Simulation summary

rhombohedral H3F6N [R3, #146] by r2SCAN+D4 → mass density 1.64 g/cm³, formation energy ΔE_cp relative to the most competing phases 23 meV atom⁻¹
KTlO [C2/m] by r2SCAN+rVV10 → mass density 6.33 g/cm³, formation energy ΔE_cp relative to the most competing phases -95 meV atom⁻¹, energy of cohesion 3.17 eV/atom
trigonal GaLiF3 [P-31m, #162] by r2SCAN meta-GGA → mass density 3.35 g/cm³, formation energy ΔE_cp relative to the most competing phases 21 meV atom⁻¹, energy of cohesion 4.23 eV/atom
tetragonal Cu2Ti2SiP [P4mm, #99] by DFT (PBEsol) → mass density 5.94 g/cm³, D(E_F) 0.50 per eV per atom
orthorhombic GaNiMg [Imma, #74] by r2SCAN meta-GGA → mass density 5.87 g/cm³, energy of cohesion 3.44 eV/atom, D(E_F) 0.30 per eV per atom
monoclinic Pb2OSe [P21/m, #11] by rev-vdW-DF2 → mass density 8.24 g/cm³, formation energy ΔE_cp relative to the most competing phases 60 meV atom⁻¹
cubic La2Ca3Ge3O12 [Ia-3d, #230] by r2SCAN meta-GGA → mass density 4.76 g/cm³, formation energy ΔE_cp relative to the most competing phases 79 meV atom⁻¹, energy of cohesion 5.79 eV/atom
CaPdAlSi [Cmcm] by DFT (PBEsol) → mass density 4.41 g/cm³, D(E_F) 0.48 per eV per atom
orthorhombic ScB3O6 [Ibam, #72] by r2SCAN+rVV10 → mass density 3.26 g/cm³, formation energy ΔE_cp relative to the most competing phases 71 meV atom⁻¹, energy of cohesion 6.92 eV/atom
orthorhombic AlNaCs2P2 [Ibam, #72] by vdW-DF3-opt2 → mass density 3.70 g/cm³, formation energy ΔE_cp relative to the most competing phases -65 meV atom⁻¹
LiScAl2 [F-43m] by r2SCAN meta-GGA → mass density 2.60 g/cm³, energy of cohesion 3.40 eV/atom, D(E_F) 0.314 per eV per atom
orthorhombic BeMgF4 [Cmcm, #63] by r2SCAN meta-GGA → mass density 2.87 g/cm³, formation energy ΔE_cp relative to the most competing phases 35 meV atom⁻¹, energy of cohesion 5.14 eV/atom
Na5LiO2Se [P4/mmm] by r2SCAN meta-GGA → mass density 2.26 g/cm³, formation energy ΔE_cp relative to the most competing phases 46 meV atom⁻¹, energy of cohesion 3.07 eV/atom
monoclinic AuNaTe2 [P21/c, #14] by r2SCAN+rVV10 → mass density 6.60 g/cm³, formation energy ΔE_cp relative to the most competing phases 121 meV atom⁻¹, energy of cohesion 2.84 eV/atom
orthorhombic GaFe2Lu2 [Immm, #71] by r2SCAN meta-GGA → mass density 9.64 g/cm³, energy of cohesion 4.35 eV/atom, D(E_F) 0.619 per eV per atom
tetragonal HgAg2Br4 [I-4, #82] by r2SCAN meta-GGA → mass density 5.50 g/cm³, formation energy ΔE_cp relative to the most competing phases 31 meV atom⁻¹, energy of cohesion 2.12 eV/atom
rhombohedral CaCN2 [R-3m, #166] by rev-vdW-DF2 → mass density 2.31 g/cm³, formation energy ΔE_cp relative to the most competing phases -411 meV atom⁻¹ [experiment: density 2.29 g/cm³ (trigonal, 293 K)]
tetragonal MgBa2 [I4/mcm, #140] by r2SCAN meta-GGA → mass density 3.12 g/cm³, energy of cohesion 1.91 eV/atom, D(E_F) 1.063 per eV per atom
rhombohedral PbAg3SI3 [R3m, #160] by r2SCAN meta-GGA → mass density 6.15 g/cm³, formation energy ΔE_cp relative to the most competing phases 50 meV atom⁻¹, energy of cohesion 2.62 eV/atom
Sr2GeSe4 [P21] by r2SCAN+rVV10 → mass density 4.71 g/cm³, formation energy ΔE_cp relative to the most competing phases 7 meV atom⁻¹, energy of cohesion 4.19 eV/atom [experiment: Sr2GeSe4 (orthorhombic, Ama2): density 4.66 g/cm³ (calculated from lattice parameters)]
tetragonal PtNa2 [I4/mcm, #140] by r2SCAN meta-GGA → mass density 5.82 g/cm³, formation energy ΔE_cp relative to the most competing phases 9 meV atom⁻¹, D(E_F) 0.33 per eV per atom
GaSb by r2SCAN meta-GGA → mass density 5.52 g/cm³, energy of cohesion 2.93 eV/atom [experiment: density 5.66 g/cm³ (sphalerite), cohesive energy 139 kcal/mol (four-coordinate structure)]
tetragonal Ni4Ti3Sb4 [I-42m, #121] by r2SCAN meta-GGA → mass density 7.16 g/cm³, energy of cohesion 4.52 eV/atom
monoclinic TiO4Se [P21/c, #14] by r2SCAN+rVV10 → mass density 4.18 g/cm³, formation energy ΔE_cp relative to the most competing phases 69 meV atom⁻¹, energy of cohesion 5.20 eV/atom
tetragonal RuCeP [I41md, #109] by DFT (PBE) → mass density 7.84 g/cm³, formation energy ΔE_cp relative to the most competing phases 16 meV atom⁻¹, energy of cohesion 5.87 eV/atom, D(E_F) 0.95 per eV per atom
PdAu2Cd [P4/mmm] by DFT-LDA → mass density 15.70 g/cm³, D(E_F) 0.19 per eV per atom
hexagonal Be3Pd2Y [P6/mmm, #191] by r2SCAN meta-GGA → mass density 6.39 g/cm³, formation energy ΔE_cp relative to the most competing phases 67 meV atom⁻¹, D(E_F) 0.49 per eV per atom
AuScO2 [R-3m] by r2SCAN+rVV10 → mass density 8.33 g/cm³, formation energy ΔE_cp relative to the most competing phases 26 meV atom⁻¹, energy of cohesion 5.89 eV/atom
orthorhombic Be2AuTa2 [Cmmm, #65] by r2SCAN meta-GGA → mass density 14.02 g/cm³, formation energy ΔE_cp relative to the most competing phases 52 meV atom⁻¹, energy of cohesion 5.57 eV/atom, D(E_F) 0.33 per eV per atom
trigonal LaBaNaCl6 [P3, #143] by r2SCAN meta-GGA → mass density 3.60 g/cm³, formation energy ΔE_cp relative to the most competing phases 1 meV atom⁻¹, energy of cohesion 4.34 eV/atom
trigonal AcLaI2 [P-3m1, #164] by r2SCAN+rVV10 → mass density 7.39 g/cm³, formation energy ΔE_cp relative to the most competing phases 0 meV atom⁻¹, energy of cohesion 4.00 eV/atom, D(E_F) 0.39 per eV per atom
hexagonal BeCaB [P-6m2, #187] by DFT (PBE) → mass density 2.24 g/cm³, formation energy ΔE_cp relative to the most competing phases 428 meV atom⁻¹, energy of cohesion 3.73 eV/atom, D(E_F) 0.54 per eV per atom